Computed values

formula & space group & measured & theory & bulk elastic modulus [GPa] \\
\hline
Ba$_3$Sr$_4$La$_3$Gd$_3$NiTe$_{12}$ & P1 & - & DFT-r2SCAN & 34 \\
Mn$_2$CoNi$_2$ & C2/m & - & DFT-r2SCAN & 144 \\
As$_2$Se$_3$ (arsenic(III) selenide) & C2/m & As2Se3 (amorphous): bulk modulus 14 GPa (adiabatic) & DFT-r2SCAN & 19 \\
ZrNbMn4 & F-43m & - & DFT-PBEsol & 221 \\